First-principles data

r2SCAN+rVV10 run on Pt(111) on top of CaCO₃(101̄4) (remark: this method failed a lab check: a work of adhesion's change between two substrates) finished: work of separation = 0.73 J/m², work of adhesion (at most twice the metal's surface energy) = 0.73 J/m², contact angle = 131 degrees
r2SCAN+rVV10 run on P63/mmc AuSn(10-10) on I41/amd YSi2(001) finished: work of separation = 1.23 J/m², shortest distance across = 2.63 Å, contact potential = -0.18 eV
r2SCAN+rVV10 run on film of Ru₂Si(010) (Pnma) on MgSc₂S₄(110) (Fd3̄m) (remark: this method failed a lab check: work of separation) finished: work of separation = 1.63 J/m²
r2SCAN+rVV10 run on film of BaMg₂As₂(0001) (P3̄m1) on Sb₂S₃(100) (Pnma) finished: work of separation = 0.47 J/m², shortest distance across = 2.49 Å, interface dipole = -0.64 eV
r2SCAN+rVV10 run on film of SnO(001) (P4/nmm) on GeSe(001) (Pnma) finished: work of separation = 0.36 J/m², shortest distance across = 3.16 Å, interface dipole = -0.19 eV
r2SCAN+rVV10 run on Co(0001) on V-ended SrVO3(001) (cubic perovskite structure) (remark: this method failed its lab check) finished: work of separation = 1.69 J/m², work of adhesion (at most twice the metal's surface energy) = 1.69 J/m², contact angle = 110 degrees
r2SCAN+rVV10 run on film of AgInTe₂(001) (I4̄2d) on HfSe₂(0001) (P3̄m1) finished: work of separation = 0.14 J/m², shortest distance across = 3.59 Å, interface dipole = -0.04 eV
r2SCAN+rVV10 run on Nb(110) on top of Ta-terminated Ta₂N(0001) finished: work of separation = 5.52 J/m², work of adhesion (at most twice the metal's surface energy) = 4.96 J/m², contact angle = 0 degrees, spacing = 2.35 Å